formula	space group	functional	formation energy from the elements [eV/atom]
Y₃O	R-3c, no. 167	MACE-MPA-0 (machine-learned potential)	-1.4
HfRuI₆	P-31m, no. 162	rev-vdW-DF2	-0.9
WZrSe₄	Cmm2, no. 35	RPA@r²SCAN	-0.9
Ni₅FeCo₄	P4/mmm, no. 123	r2SCAN meta-GGA	0.1